{"compound": "NiSi2", "space_group": "Fm-3m", "system": "dissolved Re, rich limits set by the pure elements or spontaneous vacancies, ignoring other compounds", "method": "PBEsol on r2SCAN geometries", "remark": "not checked against measurements", "equilibrium activation energy for diffusion by the interstitial mechanism, relative to its most stable site (Ni-rich limit) [eV]": 4.94, "equilibrium activation energy for diffusion by the interstitial mechanism, relative to its most stable site (Si-rich limit) [eV]": 6.30}
{"compound": "Pd2Si", "space_group": "P-62m", "system": "dissolved Cd, rich limits set by the pure elements or spontaneous vacancies, ignoring other compounds", "method": "RPBE on r2SCAN geometries", "remark": "not checked against measurements; this route is in doubt", "equilibrium activation energy for diffusion by the interstitial mechanism, relative to its most stable site (Pd-rich limit) [eV]": 5.12, "equilibrium activation energy for diffusion by the interstitial mechanism, relative to its most stable site (Si-rich limit) [eV]": 4.08}
{"compound": "Ta4N5", "space_group": "I4/m", "system": "Ni dissolved, chemical potentials bounded by the elemental phases or spontaneous vacancy formation, competing compounds not considered", "method": "RPBE on r2SCAN geometries", "remark": "not checked against measurements", "equilibrium activation energy for diffusion by the interstitial mechanism, relative to its most stable site (Ta-rich limit) [eV]": 5.95, "equilibrium activation energy for diffusion by the interstitial mechanism, relative to its most stable site (N-rich limit) [eV]": 5.66}
{"compound": "VN", "space_group": "P-6m2", "system": "dissolved Pt, rich limits set by the pure elements or spontaneous vacancies, ignoring other compounds", "method": "optB86b-vdW on r2SCAN geometries", "remark": "not checked against measurements", "equilibrium activation energy for diffusion by the interstitial mechanism, relative to its most stable site (V-rich limit) [eV]": 8.73, "equilibrium activation energy for diffusion by the interstitial mechanism, relative to its most stable site (N-rich limit) [eV]": 11.47}
{"compound": "W2C", "space_group": "P-31m", "system": "Rh dissolved, chemical potentials bounded by the elemental phases or spontaneous vacancy formation, competing compounds not considered", "method": "RPBE on r2SCAN geometries", "remark": "not checked against measurements", "equilibrium activation energy for diffusion by the interstitial mechanism, relative to its most stable site (W-rich limit) [eV]": 4.89, "equilibrium activation energy for diffusion by the interstitial mechanism, relative to its most stable site (C-rich limit) [eV]": 4.94}
{"compound": "NbSi2", "space_group": "P6222", "system": "Ni dissolved, chemical potentials bounded by the elemental phases or spontaneous vacancy formation, competing compounds not considered", "method": "optB86b-vdW on r2SCAN geometries", "remark": "not checked against measurements", "equilibrium activation energy for diffusion by the interstitial mechanism, relative to its most stable site (Nb-rich limit) [eV]": 2.90, "equilibrium activation energy for diffusion by the interstitial mechanism, relative to its most stable site (Si-rich limit) [eV]": 2.25}
{"compound": "WN", "space_group": "Pm-3m", "system": "Y dissolved, chemical potentials bounded by the elemental phases or spontaneous vacancy formation, competing compounds not considered", "method": "PBEsol on r2SCAN geometries", "remark": "not checked against measurements", "equilibrium activation energy for diffusion by the interstitial mechanism, relative to its most stable site (W-rich limit) [eV]": 6.60, "equilibrium activation energy for diffusion by the interstitial mechanism, relative to its most stable site (N-rich limit) [eV]": 6.60}
{"compound": "RhSi", "space_group": "Pnma", "system": "Ta dissolved, chemical potentials bounded by the elemental phases or spontaneous vacancy formation, competing compounds not considered", "method": "PBEsol on r2SCAN geometries", "remark": "not checked against measurements", "equilibrium activation energy for diffusion by the interstitial mechanism, relative to its most stable site (Rh-rich limit) [eV]": 4.65, "equilibrium activation energy for diffusion by the interstitial mechanism, relative to its most stable site (Si-rich limit) [eV]": 5.03}
{"compound": "ZrB2", "space_group": "P6/mmm", "system": "dissolved In, rich limits set by the pure elements or spontaneous vacancies, ignoring other compounds", "method": "optB86b-vdW on r2SCAN geometries", "remark": "not checked against measurements; may not be converged with the cell's size; this route is in doubt", "equilibrium activation energy for diffusion by the interstitial mechanism, relative to its most stable site (Zr-rich limit) [eV]": 10.33, "equilibrium activation energy for diffusion by the interstitial mechanism, relative to its most stable site (B-rich limit) [eV]": 12.81}
{"compound": "CoSi2", "space_group": "Fm-3m", "system": "Fe dissolved, chemical potentials bounded by the elemental phases or spontaneous vacancy formation, competing compounds not considered", "method": "RPBE on r2SCAN geometries", "remark": "not checked against measurements", "equilibrium activation energy for diffusion by the interstitial mechanism, relative to its most stable site (Co-rich limit) [eV]": 2.72, "equilibrium activation energy for diffusion by the interstitial mechanism, relative to its most stable site (Si-rich limit) [eV]": 2.72}
{"compound": "NbC", "space_group": "Fm-3m", "system": "Mn dissolved, chemical potentials bounded by the elemental phases or spontaneous vacancy formation, competing compounds not considered", "method": "r2SCAN", "remark": "not checked against measurements; this route is in doubt", "equilibrium activation energy for diffusion by the interstitial mechanism, relative to its most stable site (Nb-rich limit) [eV]": 6.02, "equilibrium activation energy for diffusion by the interstitial mechanism, relative to its most stable site (C-rich limit) [eV]": 6.08}
{"compound": "TiC", "space_group": "Fm-3m", "system": "Cr dissolved, chemical potentials bounded by the elemental phases or spontaneous vacancy formation, competing compounds not considered", "method": "PBEsol on r2SCAN geometries", "remark": "not checked against measurements", "equilibrium activation energy for diffusion by the interstitial mechanism, relative to its most stable site (Ti-rich limit) [eV]": 6.42, "equilibrium activation energy for diffusion by the interstitial mechanism, relative to its most stable site (C-rich limit) [eV]": 7.09}
{"compound": "IrO2", "space_group": "P42/mnm", "system": "dissolved V, rich limits set by the pure elements or spontaneous vacancies, ignoring other compounds", "method": "r2SCAN", "remark": "not checked against measurements", "equilibrium activation energy for diffusion by the interstitial mechanism, relative to its most stable site (Ir-rich limit) [eV]": 4.43, "equilibrium activation energy for diffusion by the interstitial mechanism, relative to its most stable site (O-rich limit) [eV]": 7.29}
{"compound": "HfC", "space_group": "Fm-3m", "system": "W dissolved, chemical potentials bounded by the elemental phases or spontaneous vacancy formation, competing compounds not considered", "method": "optB86b-vdW on r2SCAN geometries", "remark": "not checked against measurements", "equilibrium activation energy for diffusion by the interstitial mechanism, relative to its most stable site (Hf-rich limit) [eV]": 9.94, "equilibrium activation energy for diffusion by the interstitial mechanism, relative to its most stable site (C-rich limit) [eV]": 11.36}
{"compound": "Ta2N", "space_group": "P-31m", "system": "dissolved Sb, rich limits set by the pure elements or spontaneous vacancies, ignoring other compounds", "method": "RPBE on r2SCAN geometries", "remark": "not checked against measurements", "equilibrium activation energy for diffusion by the interstitial mechanism, relative to its most stable site (Ta-rich limit) [eV]": 5.76, "equilibrium activation energy for diffusion by the interstitial mechanism, relative to its most stable site (N-rich limit) [eV]": 6.94}
{"compound": "TiSi", "space_group": "Pnma", "system": "dissolved V, rich limits set by the pure elements or spontaneous vacancies, ignoring other compounds", "method": "r2SCAN", "remark": "not checked against measurements", "equilibrium activation energy for diffusion by the interstitial mechanism, relative to its most stable site (Ti-rich limit) [eV]": 4.16, "equilibrium activation energy for diffusion by the interstitial mechanism, relative to its most stable site (Si-rich limit) [eV]": 5.77}